Calculated properties

NbPt2Al3 in Pmc21, Ga substituting for Pt (11-fold site), 1 in 8 by PBE -> lattice constant a 3.960 Å, lattice constant b 8.469 Å, lattice constant c 5.634 Å, mean distance from the doped site to its 11 nearest neighbours 2.816 Å, change in volume per atom 0.280 %
LiCuAl10O16 in #10 by PBEsol -> density 3.898 g/cm³, mean distance to the nearest neighbour 1.836 Å, lattice constant a 5.633 Å, lattice constant b 5.670 Å, lattice constant c 7.952 Å, β of the conventional cell 90.09 °
anti-CdI2-type Ti2O in P-3m1, (10-10) surface, 15.3 Å film by MACE-MPA-0 (machine-learned potential) -> surface energy 2.1 J/m²
YTaC2 in #166, Ta-site Nb, substitution level 1/7 by LDA -> lattice constant a 3.249 Å, lattice constant c 16.53 Å, mean distance from the doped site to its 6 nearest neighbours 2.234 Å, change in volume per atom 0.078 %
ZnHgSSe in R3m, (11-20) surface, 8.1 Å film by PBEsol -> mean distance to the nearest neighbour 2.365 Å, distance between the film's outermost nuclei 6.664 Å, shortest distance between two atoms 2.258 Å
NaCuO2(010) slab in #12, 5.5 Å thick film by WC -> work function 5.4 eV
SnPbSeTe(100) slab in #129, 8.8 Å thick film by PBE -> ionization energy 4.4 eV
TlAs, (110) surface slab, thickness of about 9 Å, with substitution of the outermost As by P by r²SCAN+D3(BJ) -> calculated band gap 0.5 eV
Ta3Zr3Sn2 in #25 by PET-MAD-S 1.6 (machine-learned potential) -> shear modulus (Hill average) 46.11 GPa, Young's modulus (Hill average) 123.1 GPa, highest zone-centre vibration of the computed cell 217.5 cm⁻¹
Mg4SnSiGe2O12 in #1 by TPSS (remark: doubtful: it includes the strain energy of another functional's geometry) -> formation energy -2.2 eV per atom
In3AsSb2(10-10) slab in #164, 14.2 Å thick film by PBEsol -> mean distance to the nearest neighbour 2.851 Å, distance between the film's outermost nuclei 13.42 Å, shortest distance between two atoms 2.692 Å
Ti4Al2CN(10-10) slab in #164, 7.9 Å thick film by PBEsol -> density of states within about 0.2 eV of the Fermi level 0.727 states/eV per atom
TiSTe in P3m1, sheet, 1 layer by PBEsol (remark: doubtful) -> density of states within about 0.2 eV of the Fermi level 0.406 states/eV per atom
body-centered cubic Au by LDA -> density of states within about 0.2 eV of the Fermi level 0.282 states/eV per atom, mean Fermi velocity 14.06 10⁵ m/s
B6P(0001) slab in #166, 7.9 Å thick film by HSE06 -> ionization energy 6.0 eV
InGaAlAs3(11-20) slab in #156, 8.2 Å thick film by LDA -> ionization energy 5.3 eV
PdPtSi in #6 by PET-OMat-S (machine-learned potential) -> formation energy -0.7 eV per atom
MgS in #186, Mg-site Cu (site 1 of 2), substitution level 1/16 by LDA (remark: doubtful: it includes the strain energy of another functional's geometry) -> substitution energy 3.5 eV
Zn2Sn3O8 in #186, neutral vacant Sn site, vs. pure elements, 26 atoms/cell by PBEsol -> formation energy 10.2 eV
Mg2Ge2AsP3 in #5 by PBE+D3(BJ) (remark: doubtful: it includes the strain energy of another functional's geometry) -> formation energy -0.3 eV per atom
TiS in P-6m2, (11-20) surface, 8.1 Å film by LDA (remark: doubtful: it includes the strain energy of another functional's geometry) -> surface energy 2.1 J/m²
CaLa5(010) slab in #12, 5.6 Å thick film by PET-OMat-S (machine-learned potential) -> surface energy 0.7 J/m²
Pb3Sn2SSe4 in R3m by r2SCAN -> lattice constant a 4.291 Å, lattice constant c 52.96 Å
GeSSe in P21/m, sheet, 3 layers by vdW-DF-cx -> calculated band gap 0.0 eV